Compound & Symmetry & Theory & Result \\
\hline
La$_{2}$NiRu intermetallic & P2$_{1}$/m & r²SCAN & worst-axis resistivity scaling figure of merit ρ$_{0}$ × λ 60.9 ×10⁻¹⁶ Ω m² \\
Tb3Co3Ga & Cmcm & r²SCAN & worst-axis resistivity scaling figure of merit ρ$_{0}$ × λ 39.3 ×10⁻¹⁶ Ω m²; charge-current spin polarization P$_{j}$ 21 % \\
CuNiS$_{2}$ (copper nickel sulfide) & I$\bar{4}$2d & r²SCAN & worst-axis resistivity scaling figure of merit ρ$_{0}$ × λ 34.0 ×10⁻¹⁶ Ω m² \\
Mg$_{2}$Pt$_{2}$Ge (magnesium platinum germanide) & C2/c & r²SCAN & worst-axis resistivity scaling figure of merit ρ$_{0}$ × λ 24.8 ×10⁻¹⁶ Ω m² \\
Nb$_{3}$GaC$_{2}$ (niobium gallium carbide) & P6$_{3}$/mmc & r²SCAN & worst-axis resistivity scaling figure of merit ρ$_{0}$ × λ 50.3 ×10⁻¹⁶ Ω m² \\
Ta$_{2}$V$_{3}$W$_{6}$ intermetallic & C2/m & r²SCAN & worst-axis resistivity scaling figure of merit ρ$_{0}$ × λ 11.1 ×10⁻¹⁶ Ω m²; charge-current spin polarization P$_{j}$ 9 % \\
Sr$_{4}$InBi intermetallic & Pmmn & r²SCAN & worst-axis resistivity scaling figure of merit ρ$_{0}$ × λ 263 ×10⁻¹⁶ Ω m² \\
La3Pt & Pnma & r²SCAN & worst-axis resistivity scaling figure of merit ρ$_{0}$ × λ 33.4 ×10⁻¹⁶ Ω m² \\
ScGa2 & P6/mmm & r²SCAN & worst-axis resistivity scaling figure of merit ρ$_{0}$ × λ 16.3 ×10⁻¹⁶ Ω m² \\
TaNb$_{2}$Mn intermetallic & I4/mmm & r²SCAN & worst-axis resistivity scaling figure of merit ρ$_{0}$ × λ 13.6 ×10⁻¹⁶ Ω m² \\
ScMn$_{5}$Ga$_{7}$ intermetallic & Imm2 & r²SCAN & worst-axis resistivity scaling figure of merit ρ$_{0}$ × λ 44.0 ×10⁻¹⁶ Ω m² \\
ScZr4Pt5Sn5 & R3m & r²SCAN & worst-axis resistivity scaling figure of merit ρ$_{0}$ × λ 115 ×10⁻¹⁶ Ω m² \\
HfZrCu2Ga2 & P-6m2 & r²SCAN & worst-axis resistivity scaling figure of merit ρ$_{0}$ × λ 56.2 ×10⁻¹⁶ Ω m² \\
MgSi (magnesium silicide) & Cmcm & r²SCAN & worst-axis resistivity scaling figure of merit ρ$_{0}$ × λ 17.6 ×10⁻¹⁶ Ω m² \\
SrYSb & I4/mmm & r²SCAN+rVV10 & worst-axis resistivity scaling figure of merit ρ$_{0}$ × λ 129 ×10⁻¹⁶ Ω m²; charge-current spin polarization P$_{j}$ 43 % \\
YPdBC & P4/nmm & r²SCAN & worst-axis resistivity scaling figure of merit ρ$_{0}$ × λ 22.2 ×10⁻¹⁶ Ω m² \\